Q: What does r2SCAN give for Ca3Cu4Zn4 (Immm)?
A: The heat of formation is -0.16 eV/atom.

Q: What does derived from AMSET without the carriers' screening of phonons (r²SCAN's bands fitted to HSE06's, with spin-orbit coupling), and from the phonons' Boltzmann equation (r²SCAN) give for Cu$_2$SiSe$_2$S (Cmc2$_1$)?
A: The figure of merit zT at 600 K and optimal electron doping, with κ$_l$ scaled from its 300 K value is 0.45.

Task: estimate the G0W0 from HSE06 with spin-orbit coupling result for BaRh$_2$Si$_9$ (C2/c) (start: HSE06).
Answer: calculated band gap 0.44 eV

Q: What does HSEsol give for NaMgPS4 (I-4)?
A: The calculated lowest direct bandgap is 4.09 eV, the ρ is 1.94 g/cm³ and the E$_{hull}$ (compound itself excluded from the hull) is 56 meV per atom.